WSeTe [P3m1, #156], neutral tellurium antisite on the selenium site (site 3 of 4), 36-atom cell, μi = μi(pure element)
functional: rev-vdW-DF2
defect formation energy: 0.7 eV

B3 titanium carbide, neutral interstitial carbon, 54-site supercell, μ_Ti at the Ti-rich limit
functional: SevenNet-l3i5 (machine-learned potential)
defect formation energy: 0.7 eV

Mg3ZnO4 [Pm, #6], neutral vacant oxygen site (site 2 of 4), 32-atom cell, μi = μi(pure element)
functional: MACE-MPA-0 (machine-learned potential)
defect formation energy: 5.9 eV

InGa2AlSb4 [Pmm2, #25], neutral vacant antimony site (next to 2 Al and 2 Ga), 32-atom cell, μi = μi(pure element)
functional: DFT (r2SCAN)
remark: doubtful: it includes the strain energy of another functional's geometry
defect formation energy: 3.5 eV